First-principles data

Within PBEsol, MnFe2Ni (I4/mmm) (remark: doubtful) is found to have a computed energy band gap of 0.00 eV.
Within HSE06, a (100)-oriented Ca₂MoO₅ surface (C2, No. 5) (8.6 Å film) is found to have a γ_surf of 1.01 J/m2.
Within PET-OMAD-S (machine-learned potential), TaTi₃Mo₂Pt₂ (I4mm, No. 107) is found to have a formation energy from the elements of -0.58 eV/atom.
A thin film exposing the (010) face of Ag₃MnF₇ (about 11 Å thick (on the ordered crystal's own axes), with Na for the outermost Ag) was studied in HSE06, where its EA equals 4.28 eV.
Within r2SCAN, the (100) surface of Y2InSn2 (P4/mbm) (11.6 Å film) is found to have a ⟨d_NN⟩ of 2.995 angstrom, a slab thickness between the outermost nuclei of 10.02 angstrom and a closest atom–atom distance of 2.870 angstrom.
Within r2SCAN, the (101) surface of Ta3B2 (P4/mbm) (7.2 Å film) is found to have a near-Fermi-level density of states (DOS, window half-width ≈ 0.2 eV) of 0.433 states/eV per atom.
a (112̄0)-oriented NaIBr₂ surface (P6₃/mmc, No. 194) (11.5 Å film) was studied in r²SCAN+D3(BJ), where its computed minimum direct band gap equals 1.513 eV.
An I atom occupying a S lattice site (I_S) in hexagonal β-CuCNS (1 in 8) was studied in HSE06 (remark: doubtful: it includes the strain energy of another functional's geometry), where its substitutional energy equals 2.21 eV.
Within r²SCAN+SOC, a (110)-oriented MgPd₅Ag₄ surface (P4/mmm, No. 123) (6.7 Å film) (remark: doubtful: the cells may differ in a second way, such as a distortion that only some of them made, so their differences needn't come from the stated change) is found to have a near-Fermi-level density of states (DOS, window half-width ≈ 0.2 eV) of 0.247 states/eV per atom.
Within HSE06, a Sc atom occupying an In lattice site (Sc_In) in chalcopyrite silver indium sulfide (1 in 8) is found to have a substitutional energy of -2.90 eV.
Within PBEsol, the neutral Zr vacancy (V_Zr) in Zr₂TiGe₂ (P4/mbm, No. 127) (30-atom cell) is found to have a near-Fermi-level density of states (DOS, window half-width ≈ 0.4 eV) of 0.846 states/eV per atom.
Within HISS, the neutral Ti vacancy (V_Ti) (site 1 of 2) in Ti₆ZnBi (P6̄m2, No. 187) (24-atom cell) is found to have a near-Fermi-level density of states (DOS, window half-width ≈ 0.4 eV) of 0.634 states/eV per atom.
Within rVV10, a sheet of MgBi2F12 (P-1) (2 layers) is found to have an ionization potential (IP) of 10.58 eV.
Sr2Pb4I11Br (Pm) was studied in r²SCAN+rVV10, where its electron effective mass equals 0.38 m_0.
W₃CrB₄ (Imm2, No. 44) was studied in HSE06, where its near-Fermi-level density of states (DOS, window half-width ≈ 0.2 eV) equals 0.288 states/eV per atom.
Within PBEsol, a neutral Ru vacancy in RuIr3 (C2/m) (32-atom cell, Ir-rich) is found to have a formation energy E_f of 1.91 eV.